compound	space group	system	theory	result	observed
Na4FeNi2O6	C2/m, No. 12	-	PBE+U	largest spin moment on one atom 2.950 μB	-
InBP2	P3m1, No. 156	-	MACE-MPA-0 (machine-learned potential)	energy of formation 0.2 eV per atom	-
CdZnTe2	P3m1, No. 156	-1.6% isotropic strain within the (0001) plane	hybrid DFT (HSE06)	calculated smallest direct gap 1.468 eV	-
Ta3Al5	Pmmm, No. 47	+2% isotropic strain within the (001) plane	DFT (PBEsol)	density of states within about 0.2 eV of the Fermi level 0.559 states/eV per atom	-
Cu2WS4	-	ultrathin sheet, uniaxial ΔL/L_0 = +2% along the in-plane direction orthogonal to a shortest lattice vector	DFT (PBEsol)	electron affinity 4.1 eV	-
Sr3Sb4	Fdd2	-	DFT (PBEsol)	calculated smallest direct gap 0.321 eV	-
Co2Ni2PtSi3	Pm	-	DFT (PBE)	mean distance from the Pt site to its 8 nearest neighbours 2.554 Å	-
PbGe3Se4	Pm, No. 6	-	rev-vdW-DF2	hole mass (harmonic mean over directions) 0.424 m_e	-
K4I3Cl	Pm-3m	-	PET-MAD-S 1.6+D3(BJ) (machine-learned potential)	energy of formation -2.0 eV per atom	-
FeCoC2O6	R-3	-2.4% biaxial strain in the (0001) plane	PBE+U	density of states within about 0.2 eV of the Fermi level 0.408 states/eV per atom; spin polarisation near the Fermi level -100 %; largest spin moment on one atom 3.657 μB	-
SiGe5Sb8	Pm, No. 6	-	PET-MAD-S 1.6 (machine-learned potential)	volume 32 Å³ per atom	-
InGaN2	Cm, No. 8	+2.4% isotropic strain within the (010) plane	DFT (PBEsol)	longest distance from N to its first shell of neighbours 2.224 Å; strain normal to the (010) plane -1.654 %	-
Heusler MnNi2Sb	-	-	DFT-LDA	density of states within about 0.2 eV of the Fermi level 0.531 states/eV per atom; mean Fermi velocity 4.593 10⁵ m/s; spin polarisation near the Fermi level -10.08 %; largest spin moment on one atom 3.714 μB	-
PtCu5	C2/m, No. 12	-0.5% [001] uniaxial strain	DFT (PBEsol)	volume 12 Å³ per atom	-
BN	P-6m2, No. 187	-	r2SCAN+rVV10	elastic constant C33 42.51 GPa; elastic constant C44 7.24 GPa; Poisson's ratio (Hill average) 0.219	BN (cubic, F-43m): Poisson's ratio = 0.12
PbGe7	P3m1, No. 156	-	GFN1-xTB (tight binding)	lowest optical phonon at the zone centre (negative if imaginary) 27.77 cm⁻¹	-